Simulation summary

Calculations on La<sub>3</sub>YAg<sub>4</sub>Te<sub>8</sub> in P1 with HSE06 yield a largest normal-mode wavenumber at the simulation cell's Brillouin-zone center of 174.6 cm^-1 and a formation energy referenced to the P212121 phases of YAgTe<sub>2</sub> and LaAgTe<sub>2</sub> of 3.386 meV atom⁻¹.

Calculations on LiNbO3-type zinc metagermanate in R3c with GGA-PBEsol yield a largest normal-mode wavenumber at the simulation cell's Brillouin-zone center of 713.7 cm^-1.

Calculations on ordered Zn<sub>0.5</sub>Hg<sub>0.5</sub>Se in Cmmm with PET-MAD-S 1.6 (machine-learned potential) yield a largest normal-mode wavenumber at the simulation cell's Brillouin-zone center of 212.1 cm^-1 and a formation energy referenced to the P42/mnm phases of HgSe and ZnSe of 16.18 meV atom⁻¹.

Calculations on YNi<sub>2</sub>Si<sub>2</sub> in I4/mmm with MACE-MPA-0 (machine-learned potential) yield a largest normal-mode wavenumber at the simulation cell's Brillouin-zone center of 373.5 cm^-1.

With PET-MAD-S 1.6 (machine-learned potential), we obtain for PtSe in P4<sub>2</sub>/mmc a largest normal-mode wavenumber at the simulation cell's Brillouin-zone center of 295.0 cm^-1.

Calculations on Au2ZnGeSe4 in I-4 with GGA-PBEsol yield a largest normal-mode wavenumber at the simulation cell's Brillouin-zone center of 243.6 cm^-1.

With HSE06, we obtain for AgHg<sub>2</sub>BSe<sub>2</sub>S<sub>2</sub> in Pmn2<sub>1</sub> a largest normal-mode wavenumber at the simulation cell's Brillouin-zone center of 669.0 cm^-1 and a formation energy referenced to the Pmn21 phases of AgHg<sub>2</sub>BS<sub>4</sub> and AgHg<sub>2</sub>BSe<sub>4</sub> of -5.855 meV atom⁻¹.

With PET-OMat-S (machine-learned potential), we obtain for Ta2Pt in P4/nmm a largest normal-mode wavenumber at the simulation cell's Brillouin-zone center of 171.5 cm^-1.